With DFT-r2SCAN, we obtain for Mg solute atom at the [1-10]-axis Σ3 symmetric tilt CSL boundary on the (112) plane of bcc W (solute on the W site 1.4 Å away from the interface plane, boundary area of 0.74 nm² per solute atom) (remark: this method missed its lab check) an energy change on moving the solute from a substitutional site in bulk W to the segregation site of -0.12 eV.